Q: What does LAK on r2SCAN geometries give for an O atom (bonded to 1 Ga and 2 Zn at 1.82 to 1.96 Å) in melt-quenched amorphous InGaZnO4 (quench rate 3 K/ps) (pristine structure from quench run 7) (remark: such values missed their lab check; a learned potential made the glass)?
A: The oxygen-17 quadrupolar coupling C_Q is 4.84 MHz.